Computed values

Q: What does optB88-vdW give for the (10-10) surface plane of Hf-Re compound HfRe$_{2}$ (No. 194) (13.6 Å thin film) (remark: doubtful: it includes the strain energy of another functional's geometry)?
A: The surface energy is 3.03 J/m².

Q: What does PET-MAD-S 1.6 (machine-learned potential) give for the (11-20) surface of AuInSn (R-3m) (9.3 Å film)?
A: The surface energy is 0.59 J/m².

Task: estimate the PET-MAD-S 1.6 (machine-learned potential) result for the (110) surface of HfCd (P4/nmm) (8.6 Å film).
Answer: surface energy 1.64 J/m²

Task: estimate the PET-MAD-S 1.6 (machine-learned potential) result for an In$_{3}$Al$_{2}$As$_{2}$Sb$_{3}$(11-20) slab (No. 160) (6.7 Å thin film).
Answer: surface energy 0.55 J/m²

Task: estimate the PET-OMat-S (machine-learned potential) result for a rock-salt cadmium selenide(001) slab (17.2 Å thin film).
Answer: surface energy 0.22 J/m²

Task: estimate the GGA-PBE result for the (001) surface of ZnSnO3 (C2/m) (17.4 Å film) (remark: doubtful: it includes the strain energy of another functional's geometry).
Answer: surface energy 0.66 J/m²

Task: estimate the MACE-MPA-0 (machine-learned potential) result for a beta-tin(110) slab (4.1 Å thin film).
Answer: surface energy 0.42 J/m²
Experiment gives Sn (I41/amd) a mean surface energy of 0.68 J/m² (solid at melting point).

Task: estimate the DFT-LDA result for the (10-10) surface of Hf2CN (P-3m1) (8.2 Å film).
Answer: surface energy 2.98 J/m²

Task: estimate the GGA-PBE result for the (11-20) surface plane of Pt-Cu compound PtCu (No. 187) (6.8 Å thin film).
Answer: surface energy 1.78 J/m²

Task: estimate the GGA-PBE result for an ordered Zr$_{0.5}$Ti$_{0.5}$Si(010) slab (No. 11) (7.4 Å thin film) (remark: doubtful: it includes the strain energy of another functional's geometry).
Answer: surface energy 1.85 J/m²

Task: estimate the DFT-LDA result for the (100) surface plane of Ca$_{2}$SnO$_{4}$ (calcium orthostannate) (No. 55) (8.6 Å thin film).
Answer: surface energy 1.90 J/m²

Q: What does MACE-MPA-0 (machine-learned potential) give for the (11-20) surface of CuPt-ordered In2AsSb (R3m) (9.1 Å film)?
A: The surface energy is 0.39 J/m².

Q: What does PET-OMat-S (machine-learned potential) give for a Ru$_{2}$Ni$_{2}$SiGe(11-20) slab (No. 156) (6.2 Å thin film)?
A: The surface energy is 1.56 J/m².

Task: estimate the PBE+D3(BJ) result for the (100) surface of NaAlSi (P4/nmm) (4.1 Å film) (remark: doubtful: it includes the strain energy of another functional's geometry).
Answer: surface energy 0.88 J/m²

Q: What does GGA-PBEsol give for the (100) surface of HfO2 (P42/nmc) (3.6 Å film)?
A: The surface energy is 1.01 J/m².

Task: estimate the GGA-PBEsol result for the (100) surface of Co2HfSi2 (I4/mmm) (3.7 Å film).
Answer: surface energy 2.63 J/m²

Task: estimate the MEAM (force field) result for the (010) surface of Pt2Mo-type VNi2 (Immm) (3.5 Å film).
Answer: surface energy 2.46 J/m²

Q: What does GGA-PBE give for a WGeSi(100) slab (No. 107) (8.1 Å thin film)?
A: The surface energy is 2.21 J/m².

Task: estimate the EAM (force field) result for the (0001) surface of hcp Co (P63/mmc) (9.9 Å film).
Answer: surface energy 1.97 J/m²
In experiments on Co (β (HCP), P63/mmc), the mean surface energy is 2.1 J/m².

Task: estimate the PBEsol+D3(BJ) result for an ordered Hg$_{0.2}$Zn$_{0.8}$S(11-20) slab (No. 160) (5.8 Å thin film) (remark: doubtful: it includes the strain energy of another functional's geometry).
Answer: surface energy 0.80 J/m²

Q: What does MACE-MPA-0 (machine-learned potential) give for the (100) surface plane of nickel lead phosphide (NiPb$_{3}$P$_{4}$) (No. 121) (14.8 Å thin film)?
A: The surface energy is 0.12 J/m².

Task: estimate the GGA-PBE result for a NiAs-type aluminum arsenide(11-20) slab (9.4 Å thin film) (remark: doubtful: it includes the strain energy of another functional's geometry).
Answer: surface energy 0.70 J/m²

Q: What does GGA-PBE give for the (110) surface plane of cesium nickel oxide (Cs$_{2}$NiO$_{2}$) (No. 139) (12.3 Å thin film) (remark: doubtful: it includes the strain energy of another functional's geometry)?
A: The surface energy is 0.13 J/m².

Q: What does r2SCAN+rVV10 give for the (11-20) surface plane of LaI (lanthanum monoiodide) (No. 194) (6.0 Å thin film)?
A: The surface energy is 0.77 J/m².

Task: estimate the PET-OMat-S (machine-learned potential) result for a MoPt2-type VPt$_{2}$(010) slab (3.8 Å thin film).
Answer: surface energy 2.41 J/m²

Q: What does DFT-LDA give for the (100) surface plane of yttrium nickel germanide (YNi$_{2}$Ge$_{2}$) (No. 139) (4.1 Å thin film) (remark: doubtful: it includes the strain energy of another functional's geometry)?
A: The surface energy is 1.76 J/m².

Task: estimate the PET-MAD-S 1.6 (machine-learned potential) result for a monoclinic copper germanium sulfide(010) slab (5.6 Å thin film) (remark: doubtful).
Answer: surface energy 0.46 J/m²

Task: estimate the PBE+D3(BJ) result for the (11-20) surface of Ga2CO (P3m1) (5.0 Å film) (remark: doubtful: it includes the strain energy of another functional's geometry).
Answer: surface energy 1.47 J/m²

Q: What does RPBE give for a C54-titanium disilicide(010) slab (10.2 Å thin film) (remark: doubtful: it includes the strain energy of another functional's geometry)?
A: The surface energy is 1.72 J/m².

Q: What does r2SCAN+rVV10 give for an ordered Zn$_{0.5}$Hg$_{0.5}$Te(11-20) slab (No. 160) (4.5 Å thin film)?
A: The surface energy is 0.27 J/m².

Q: What does MACE-MPA-0 (machine-learned potential) give for the (100) surface of matlockite-type SrFCl (P4/nmm) (10.4 Å film)?
A: The surface energy is 0.42 J/m².

Task: estimate the rev-vdW-DF2 result for an ordered Ga$_{0.2}$Al$_{0.8}$Sb(100) slab (No. 44) (8.7 Å thin film) (remark: doubtful: it includes the strain energy of another functional's geometry).
Answer: surface energy 0.65 J/m²